First-principles data

CCSD(T)//ωB97X-D3(BJ) gives dissociative electron capture by gaseous TaClBr3 to give TaClBr2⁻ and atomic bromine (remark: not checked against measurements) a thermochemical onset at 0 K of 2.15 eV. ωB97M-V//ωB97X-D3(BJ) predicts that the gas-phase dissociative ionization e⁻ + SnMe3(NC4H8) → SnMe3⁺ + NC4H8 + 2 e⁻ (ligand: pyrrolidino) (remark: not checked against measurements) has a thermochemical onset at 0 K of 9.00 eV. r2SCAN predicts that interstitial F in CaF2 in Fm-3m (charge -1) has a q_Bader(F) for one atom 0.0 Å from the defect center of -0.84 e, an average Bader charge of 8 F atoms 2.5 Å from the defect center of -0.84 e, an average Bader charge of 6 Ca atoms 2.6 Å from the defect center of 1.70 e and a q_Bader(F) for one atom 4.5 Å from the defect center of -0.85 e. PBEsol predicts that O on N's site in a stack of monoclinic HfO2(001) between TiN(111) electrodes (3.5 Å inside the electrode from interface 1, at a site bonded to 6 Ti, 6.3×10¹³ per cm²) (remark: one site in one model) has a Bader charge of the O atom of -1.39 e. r2SCAN+rVV10//rev-vdW-DF2 gives surface-bound MoF5 on silicon-terminated tetragonal MoSi2(112) (remark: the same calculation in rev-vdW-DF2 missed its lab check) an adsorption energy ΔE_ads (exothermic negative) of -3.41 eV and a formation energy E_f with respect to solid molybdenum and gaseous HF and H2 of -4.26 eV. r2SCAN+rVV10 predicts that a vacuum-separated HfO2 (011) slab containing 8 cation planes and constructed from the antipolar orthorhombic structure (space group Pbca) (indexed on a 10.0 × 5.2 × 5.0 Å cell, bare) (remark: not checked against measurements) has an effective coordination number (ECoN) of cation layer 1, counted from the surface (average of the two surfaces) of 4.7, an effective coordination number (ECoN) of cation layer 2, counted from the surface (average of the two surfaces) of 6.2, an effective coordination number (ECoN) of cation layer 3, counted from the surface (average of the two surfaces) of 6.8 and an effective coordination number (ECoN) of cation layer 4, counted from the surface (average of the two surfaces) of 6.8. HSE06-D3(BJ)//r2SCAN+rVV10 gives the etch step (*Si)2SnCl2 → the surface without it + SnCl2(g) (SnCl2 leaving; once the site has reacted with 1 Cl2; Sn in place of the reacting Si atom) on Si(100)-(2×1), with one Cl on each dimer atom (1.18 nm² cell) (remark: r2SCAN+rVV10 missed its lab check on desorption; includes the strain of a crowded layer) a ΔE_rxn (to separated products) of 1.20 eV. rev-vdW-DF2 gives the transition state for diffusion of H into the Si-terminated C54-TiSi2(111) surface (axes a < b < c, 1.5 H atoms/nm², between its most stable site up to 2.15 Å deep and that 2.15 to 4.3 Å deep) (remark: the clean surface is partly reconstructed) a ν_⊥(H) (lower of two modes perpendicular to the path, fixed host) of 508 cm-1 and a higher of the two H vibrational frequencies perpendicular to the path (host atoms fixed) of 1573 cm-1.